Simulation summary

trigonal intermetallic HfTi2Pt9 (P-3m1) by r²SCAN-L (remark: doubtful: it includes the strain energy of another functional's geometry) => formation energy -0.90 eV per atom
tetragonal AgCdAsO4 (I-4) by DFT-PBEsol => formation energy -0.91 eV per atom
cubic intermetallic Ni2In (Fd-3m) by BEEF-vdW => formation energy -0.02 eV per atom
tetragonal intermetallic Au2AgSn (P4/mmm) by hybrid DFT (HSE06) (remark: doubtful: it includes the strain energy of another functional's geometry) => formation energy -0.06 eV per atom
tetragonal intermetallic ZrTiCuIn (P4mm) by rSCAN (remark: doubtful: it includes the strain energy of another functional's geometry) => formation energy -0.19 eV per atom
tetragonal intermetallic Ba2RuRhPb2 (P-4m2) by BEEF-vdW => formation energy -0.23 eV per atom
rhombohedral magnesium vanadium nitride MgVN2 (R-3m) by DFT (r2SCAN) => formation energy -1.20 eV per atom
monoclinic rubidium lanthanum bromide Rb3LaBr6 (C2/m) by DFT (r2SCAN) => formation energy -2.22 eV per atom
tetragonal AgAlSiS4 (I-4) by DFT (r2SCAN) => formation energy -0.85 eV per atom
orthorhombic niobium molybdenum boride NbMoB2 (Pmc21) by r²SCAN+SOC => formation energy -0.68 eV per atom
tetragonal cadmium silver titanium sulfide CdAg2TiS4 (I-4) by PET-OMat-S (machine-learned potential) => formation energy -0.66 eV per atom
ZrMoS4 (Pmmn) by DFT (LDA) (remark: doubtful: it includes the strain energy of another functional's geometry) => formation energy -1.19 eV per atom
Fe6GaGe (P4/mmm) by MACE-MPA-0 (machine-learned potential) => formation energy -0.09 eV per atom
tetragonal KAg2SbSe4 (I-42m) by r²SCAN+SOC (remark: doubtful: it includes the strain energy of another functional's geometry) => formation energy -0.45 eV per atom
orthorhombic molybdenum tungsten boride MoWB (Cmcm) by optB86b-vdW => formation energy -0.31 eV per atom
TiSnPtS6 (R3) by vdW-DF-C09 => formation energy -0.88 eV per atom
rhombohedral SnBi2S2Te2 (R3m) by DFT (r2SCAN) (remark: doubtful: it includes the strain energy of another functional's geometry) => formation energy -0.33 eV per atom
tetragonal cesium rubidium calcium phosphide CsRbCa2P2 (P4mm) by DFT (LDA) => formation energy -0.94 eV per atom
tetragonal barium magnesium fluoride Ba2MgF6 (I4/mmm) by DFT (r2SCAN) => formation energy -4.07 eV per atom
hexagonal scandium cobalt aluminum germanide Sc3CoAl3Ge2 (P-62m) by DFT-PBEsol => formation energy -0.78 eV per atom
rhombohedral strontium calcium bismuth iodide SrCaBiI (R3m) by PET-OMAD-S (machine-learned potential) => formation energy -1.27 eV per atom
cubic intermetallic Mo2NiGa (F-43m) by RPA@PBEsol (remark: doubtful: it includes the strain energy of another functional's geometry) => formation energy 0.07 eV per atom
tetragonal cadmium beryllium sulfide Cd4BeS5 (I-4m2) by DFT (r2SCAN) => formation energy -0.84 eV per atom
rhombohedral vanadium palladium sulfide VPdS2 (R-3m) by hybrid DFT (HSE06) => formation energy -0.79 eV per atom
tetragonal scandium indium aluminum nitride Sc2InAlN4 (P4mm) by PET-MAD-S 1.6 (machine-learned potential) => formation energy -1.35 eV per atom
tetragonal barium lanthanum indium nitride BaLa2InN (P4/mmm) by DFT-PBEsol => formation energy -0.72 eV per atom
rhombohedral K5H4F (R-3m) by r²SCAN+D3(BJ) => formation energy -0.85 eV per atom
Nb2V4N3 (C2) by DFT (LDA) (remark: doubtful: it includes the strain energy of another functional's geometry) => formation energy -1.19 eV per atom
tetragonal copper zinc nitride Cu6Zn2N (P4/mmm) by hybrid DFT (HSE06) => formation energy 0.12 eV per atom
trigonal Sn2TaS3Te3 (P3m1) by rVV10 => formation energy -0.34 eV per atom
PtCu (P4/nmm) by WC (remark: doubtful: it includes the strain energy of another functional's geometry) => formation energy -0.08 eV per atom
tetragonal Rb2ZrClI5 (I4mm) by hybrid DFT (HSE06) => formation energy -1.56 eV per atom